First-principles data

- gamma-trititanium pentoxide, substitutional hafnium impurity at the titanium site (HfTi) (site 2 of 2), 1 in 12: r2SCAN meta-GGA lattice parameter along the a axis 10.20 Å, b 5.044 Å, cell parameter along the c axis 7.239 Å, doped-site bond distance d_avg, averaged over the 6 nearest neighbours 2.086 Å, per-atom volume change ΔV/V0 1.802 %